1. B20 MnSi (P213), (001) surface, 4.5 Å film: WC net spin moment 1.09 μB per atom
2. Co1 Fe2 (#69), (010) slab, 4.0 Å thick: DFT (PBEsol) net spin moment 2.37 μB per atom
3. Ag1 Co1 Cu2 (#187), (112̄0) slab, 3.9 Å thick: DFT (PBEsol) net spin moment 0.45 μB per atom
4. Co3Pd (Imm2), (100) surface, 5.1 Å film: DFT (PBEsol) net spin moment 1.49 μB per atom
5. vanadium dioxide, thin (100)-oriented layer, about 9 Å thick, with sulfur in place of the outermost oxygen: r2SCAN meta-GGA net spin moment 0.34 μB per atom
6. L10 MnGa, (110) slab, 11.3 Å thick: DFT-LDA net spin moment 1.17 μB per atom
7. Fe1 Ga1 N1 Ni2 (#123): DFT (PBE) net spin moment 0.41 μB per atom
8. Co2 La2 O3 Se2 (#139), (100) slab, 6.0 Å thick: DFT (PBEsol) (remark: not the ground state) net spin moment 0.44 μB per atom
9. Ni1 Ru1, thin (110)-oriented layer, ~9 Å thick ({100} of the parent cubic lattice), outermost Ru replaced by Fe: DFT (PBE) net spin moment 0.80 μB per atom
10. C1 Fe2 Si1 Th1 (#63), (100) slab, 5.8 Å thick: DFT (PBEsol) net spin moment 0.26 μB per atom
11. As1 Li1 Mn1 (#129), (100) slab, 3.8 Å thick: DFT (PBE) (remark: not the ground state) net spin moment 1.09 μB per atom
12. O8 Ta2 V1 W1 (#10): r2SCAN meta-GGA net spin moment 0.17 μB per atom
13. C40 vanadium disilicide, (0001) slab, 6.3 Å thick: DFT (PBEsol) net spin moment 0.28 μB per atom
14. FeBC (P63mc), (10-10) surface, 9.4 Å film: DFT-LDA net spin moment 0.80 μB per atom
15. MnVO3 (R3c): DFT (PBEsol) net spin moment 1.19 μB per atom
16. Co5 Fe2, thin (100)-oriented layer, t_film ≈ 8 Å, surface ∥ parent {310}_cubic: RPBE net spin moment 2.04 μB per atom
17. Al3 Fe1 La4 O12 (#229): DFT (PBE) net spin moment 0.05 μB per atom
18. Co1 Fe1 (#65), (100) slab, 4.2 Å thick: DFT (PBEsol) net spin moment 2.29 μB per atom
19. L10 PdNi (#123), (110) slab, 5.6 Å thick: DFT (PBEsol) net spin moment 0.58 μB per atom
20. MnFeNi (I4mm), (110) surface, 6.9 Å film: DFT (PBE) (remark: not the ground state) net spin moment 1.57 μB per atom
21. Ba2 Nb1 O6 Ru1 (#225): r2SCAN meta-GGA net spin moment 0.10 μB per atom
22. L12 MnNi3 (Pm-3m): DFT (PBEsol) net spin moment 1.17 μB per atom [expt.: saturation moment per atom = 1.02 μB (Cu3Au type (L1_2))]
23. Al3 Co1 (#166), (112̄0) slab, 4.2 Å thick: DFT-LDA net spin moment 0.27 μB per atom
24. Ag2 Co1 Cu1 (#12), (010) slab, 4.0 Å thick: PW91 (remark: doubtful) net spin moment 0.41 μB per atom
25. NiAs-type CrSb (P63/mmc), (11-20) surface, 8.0 Å film: DFT (PBE) net spin moment 1.50 μB per atom
26. CoIr (P4/mmm): optB88-vdW net spin moment 0.48 μB per atom
27. Fe3Si (Fm-3m): DFT (PBE) net spin moment 1.22 μB per atom [expt.: saturation moment per atom = 1.21 μB (D0_3 (AlFe3 type), 6.5 K)]
28. Cr1 Ge2 Te6 W1 (#146): PBE+D3(BJ) (remark: doubtful) net spin moment 0.48 μB per atom
29. Cu2Sb-type manganese aluminum germanide, (100) slab, 7.7 Å thick: DFT (PBEsol) net spin moment 0.81 μB per atom
30. Co1 Ni1 Pd2 (#187): r2SCAN meta-GGA net spin moment 0.87 μB per atom
31. Be2 Co1 Mn1 (#225), (110) slab, 5.6 Å thick: DFT (PBE) net spin moment 0.89 μB per atom
32. MnPSe3 (C2/m), sheet, 2 layers: r²SCAN+rVV10 (remark: not the ground state) net spin moment 1.00 μB per atom